S-substitutional Ga in freestanding ML 2H-MoS₂ was studied in DFT-HSE06 (remark: a lower bound, as the guest's own compounds aren't counted; not checked against measurements), where its formation enthalpy of the neutral defect in the Mo-rich limit, with the Ga chemical potential set by solid Ga equals 1.77 eV and its formation enthalpy of the neutral defect in the S-rich limit, with the Ga chemical potential set by solid Ga equals 3.23 eV. the reaction SiF2I2* → SiF2I* + I* on Si-terminated NbSi2(10-12) was studied in RPBE//rev-vdW-DF2 (remark: the saddle is mainly another motion than the bond's breaking), where its saddle-point energy with respect to the gaseous reactant equals 0.55 eV. Within ωB97M-V//ωB97X-D3(BJ), the gas-phase dissociative ionization e⁻ + Rh(MeCp)(C2H4) → Rh(C2H4) + MeCp⁺ + 2 e⁻ (remark: not checked against measurements; a ground state's spin is unsure) is found to have a thermodynamic threshold energy at 0 K of 11.14 eV. the (114) boundary between β-Sn grains tilted symmetrically about [11̄0] was studied in DFT-r2SCAN (remark: r2SCAN puts another bulk phase lower; a lower structure may exist; may depend on the cell's size), where its largest cavity radius, center to nearest nucleus equals 2.63 angstrom. Within a mean-field microkinetic model on optB88-vdW//rev-vdW-DF2 (worse than guessing on published processes), Mo growth on the Mo(110) surface by thermal ALD with HMoCp(CO)3/H₂O₂ cycles (doses: 10 Pa for 2 s then 100 Pa for 10 s, with 5 s purges) (remark: this model missed its lab check; the model has no sink for the precursor's carbon, so any that stays limits growth; saturation is unsure, as dense layers rebuild the surface; self-limited growth, with solid MoO2 favoured) is found to have a net growth per cycle (GPC) of Mo at 300 °C of 5.6 atoms/nm². Within B2GP-PLYP-D3(BJ)//ωB97X-D3(BJ), the gas-phase dissociative electron attachment e⁻ + Y(EtCp)3 → Y(EtCp)2 + EtCp⁻ (remark: not checked against measurements) is found to have a thermodynamic threshold energy at 0 K of 2.53 eV. Within r2SCAN ΔSCF, a nearest-neighbor Se(Si)–As(Si) pair in diamond cubic silicon (space group Fd3̄m) (charge +1, atom: Se with 3 Si at 2.39 Å, part of the defect) (remark: such values missed their lab check, which had only other elements; one k-point can split like atoms by about 0.3 eV; less sure, as charge may have moved towards the hole) is found to have a Se 3d core-level binding energy shift relative to substitutional Se on the Si site in charge state 0 of 0.04 eV and a final-state relaxation contribution to the Se 3d BE shift (reference: Se on the Si sublattice at charge 0) of 0.23 eV. Within r2SCAN+rVV10, an unsupported (101) nanosheet comprising 8 cationic layers of orthorhombic Pca21-HfO₂ (polar axis: c, adsorbed NH₃: 3 per face, cell area: 36 Å²) (remark: not checked against measurements; it may have no barrier to the lower form; only metastable) is found to have a film-center polar displacement along the bulk polar direction divided by the bulk polar displacement of 56 %, a magnitude of the in-plane cation–anion polar displacement at the film center of 0.166 angstrom and a polar displacement of cations relative to anions at the film center, toward the positive surface of 0.066 angstrom. Sr-doped monoclinic ZrO₂ (P21/c) with Sr on 3.12% of cation sites and charge-compensating vacancies on 1.56% of O sites (in-plane lattice fixed to the polar phase's (001) plane at +1% biaxial strain, most stable orientation of this phase, one Zr₃₁SrO₆₃ special quasirandom structure) was studied in DFT (LDA) (remark: not checked against measurements), where its mean static dielectric constant at fixed strain equals 20.1, its clamped out-of-plane static dielectric constant with the long axis normal to the film and the 2-fold axis in-plane equals 16.6, its orientationally averaged ε∞ equals 5.25, its lowest principal static dielectric constant at constant strain equals 16.4, its intermediate principal value of the clamped static dielectric tensor equals 21.5 and its maximum principal static dielectric constant, strain-clamped equals 22.3. Si–Ge bond oxidation by peracetic acid in water (SiF₃–GeH₃ cluster model of SiGe) (explicit solvation by 3 extra H2O, etchant conc. 1 M, nonconcerted oxidation, alternate mechanism to the lowest found) was studied in LC-ωPBE-D3(BJ)/SMD//B3LYP-D4 (remark: this method missed its lab check; ωB97M-V's barriers for Ge and SiGe are far above those from measured etch rates), where its Δ‡G at 25 °C (greatest increase from the reactants or any preceding local minimum) equals 64.7 kJ/mol. Sodium diffusing interstitially in anatase titanium dioxide (space group I4₁/amd) (path: the lowest for long-range travel, charge +1) was studied in DFT-PBEsol (remark: not checked against measurements), where its lowest principal value of the migration dipole tensor, P_saddle − ⟨P_ground⟩ with the ground state averaged over its orientations (positive when it dilates the lattice) equals -6.8 eV, its intermediate principal value of the saddle-point elastic dipole tensor relative to the orientation-averaged ground state (positive = expansive) equals 4.9 eV and its largest eigenvalue of ΔPij = Pij(saddle) − ⟨Pij(ground state)⟩ averaged over orientations (positive for lattice expansion) equals 9.3 eV. Within r2SCAN + spin-orbit coupling, orthorhombic LuNiGe (space group Pnma) (r2SCAN-relaxed structure, b < a < c) is found to have a specific Sharvin conductance, (111) plane of 0.522 ×10¹⁵ S/m².